When Ni at the Ir position (Ni_Ir) in IrTaHf2 [P4/mmm] (1/8 substitution) is calculated with HSE, the substitution energy E_sub is 1.3 eV.

When As substituting for Ge (site 1 of 4) in Ge2Si3C2 [R3m] (1 in 12) is calculated with PET-OMat-S (machine-learned potential), the substitution energy E_sub is -0.1 eV.